With MVS, we obtain for the (110) facet of L21 MnRh2Al (6.3 Å film) (remark: doubtful) a spin polarisation of the electronic states near the Fermi level of 40.34 %.
With PBEsol, we obtain for the (010) facet of EuIrSn2 [Cmcm, #63] (11.0 Å film) a spin polarisation of the electronic states near the Fermi level of 69.51 % and a maximum spin magnetic moment on a single atom of 6.831 Bohr magnetons.
With r²SCAN+rVV10, we obtain for a neutral chromium monovacancy (14-fold site) in Cr8N [P4_2/mnm, #136] (36-atom cell) (remark: doubtful) a spin polarisation of the electronic states near the Fermi level of -12.49 %, a total spin moment ms of the cell of 3.522 Bohr magnetons and a maximum spin magnetic moment on a single atom of 2.266 Bohr magnetons.
With WC, we obtain for the (001) surface of FeZn2 [Cmcm] (10.5 Å film) (remark: doubtful) a spin polarisation of the electronic states near the Fermi level of -37.89 %.
With HSE12s, we obtain for the (110) facet of Mg4MnPd5 [P4/mmm, #123] (8.5 Å film) (remark: not the ground state) a spin polarisation of the electronic states near the Fermi level of -3.81 % and a maximum spin magnetic moment on a single atom of 4.663 Bohr magnetons.
Calculations on an iron atom occupying a copper lattice site in cupric oxide [I4/m, #87] (1 in 16) with r2SCAN yield a spin polarisation of the electronic states near the Fermi level of -9.97 %, a total spin moment ms of the cell of 5.507 Bohr magnetons and a maximum spin magnetic moment on a single atom of 3.762 Bohr magnetons.
Calculations on a zirconium atom occupying a vanadium lattice site (site 1 of 4) in CaV4O10 [Pm, #6] (1 in 8) with HSE06 (remark: doubtful: the result may have an error that comes from the set-up or the analysis) yield a spin polarisation of the electronic states near the Fermi level of -49.92 % and a total spin moment ms of the cell of 1 Bohr magnetons.
With HSE06, we obtain for the (100) facet of CoPt8 [I4/mmm, #139] (4.1 Å film) (remark: doubtful) a spin polarisation of the electronic states near the Fermi level of -36.83 %.
With r2SCAN, we obtain for Co substituting for Cr (site 2 of 2) in Cr4AuGeC2 [P-6m2] (1 in 16) (remark: doubtful) a spin polarisation of the electronic states near the Fermi level of 29.76 % and a maximum spin magnetic moment on a single atom of 2.481 Bohr magnetons.
Calculations on the neutral indium self-interstitial in InCoF6 [R-3, #148] (32-atom cell) with r2SCAN yield a spin polarisation of the electronic states near the Fermi level of -100 %, a total spin moment ms of the cell of 13 Bohr magnetons and a maximum spin magnetic moment on a single atom of 2.985 Bohr magnetons.
Calculations on a (100) film of Ir3Co (about 8 Å thick, with Ni for the outermost Co) with PBEsol yield a spin polarisation of the electronic states near the Fermi level of -5.35 % and a maximum spin magnetic moment on a single atom of 1.138 Bohr magnetons.
With PBEsol, we obtain for a nickel atom occupying a cobalt lattice site in Fe2Co [P-6m2, #187] (12.5% Ni) (remark: doubtful) a spin polarisation of the electronic states near the Fermi level of 13.48 % and a maximum spin magnetic moment on a single atom of 1.541 Bohr magnetons.
Calculations on the (110) facet of Fe5Pt2Pd2Ni [P4mm, #99] (5.6 Å film) with HSE12 (remark: doubtful) yield a spin polarisation of the electronic states near the Fermi level of -1.19 %.
Calculations on ErCo2Si2 [I4/mmm, #139] with PBEsol yield a spin polarisation of the electronic states near the Fermi level of -61.89 % and a maximum spin magnetic moment on a single atom of 2.604 Bohr magnetons.
Calculations on a neutral cobalt monovacancy (12-fold site) in MnCo2Ga4 [P4/mmm, #123] (28-atom cell) with r2SCAN (remark: doubtful: the cells may be in different spin or electronic states, so their differences needn't come from the stated change) yield a spin polarisation of the electronic states near the Fermi level of 0.46 % and a total spin moment ms of the cell of 0.476 Bohr magnetons.
Calculations on Fe substituting for Mn in L12 MnPt3 [Pm-3m] (1 in 8) with r2SCAN yield a spin polarisation of the electronic states near the Fermi level of 14.22 %, a total spin moment ms of the cell of 35.32 Bohr magnetons and a maximum spin magnetic moment on a single atom of 3.999 Bohr magnetons.
Calculations on the (001) facet of thulium monosulfide [Fm-3m, #225] (5.5 Å film) with LDA yield a spin polarisation of the electronic states near the Fermi level of -97.85 % and a maximum spin magnetic moment on a single atom of 1.148 Bohr magnetons.
Calculations on VCr2Pd [Ama2] with r2SCAN (remark: doubtful) yield a spin polarisation of the electronic states near the Fermi level of -4.84 % and a maximum spin magnetic moment on a single atom of 2.284 Bohr magnetons.
With PBEsol, we obtain for the (111) surface of RhNi3 [Pm-3m] (8.2 Å film) a spin polarisation of the electronic states near the Fermi level of -50.52 %, a maximum spin magnetic moment on a single atom of 0.725 Bohr magnetons, a magnetocrystalline anisotropy energy E_MCA (positive favors an easy axis) of -0.048 meV atom⁻¹, a MAE per unit area of the film (positive for easy axis) of -0.560 mJ/m² and an orbital contribution to the magnetic moment of the most magnetic element of 0.052 Bohr magnetons.
With r²SCAN+rVV10, we obtain for the (11-20) facet of CoCu [R-3m, #166] (3.7 Å film) (remark: doubtful) a spin polarisation of the electronic states near the Fermi level of -50.38 %.
Calculations on neutral antisite cobalt on the niobium sublattice in Heusler NbCo2Al (32-atom cell) with r2SCAN (remark: doubtful: the average over energy may be far from the value at the Fermi level itself, and can even change the other way) yield a spin polarisation of the electronic states near the Fermi level of 47.97 %.
With HSE06+D3(BJ), we obtain for Ta2WVS8 [P-6m2, #187] a spin polarisation of the electronic states near the Fermi level of -31.76 % and a maximum spin magnetic moment on a single atom of 1.081 Bohr magnetons.
Calculations on a neutral rubidium monovacancy in Rb2LiVBr6 [P-3m1, #164] (30-atom cell) with r2SCAN yield a spin polarisation of the electronic states near the Fermi level of 97.99 %, a total spin moment ms of the cell of 5 Bohr magnetons and a maximum spin magnetic moment on a single atom of 1.669 Bohr magnetons.
With r2SCAN, we obtain for a (101) film of Cu2Al5 (about 8 Å thick, with Co for the outermost Cu) a spin polarisation of the electronic states near the Fermi level of -6.02 %.